crystal, space group, method, remark, ΔH_f [eV/atom]
TaIr7, Fm-3m, PBEsol, -, -0.30
monoclinic Ag7Cu, C2/m, vdW-DF3-opt2, doubtful: it includes the strain energy of another functional's geometry, 0.04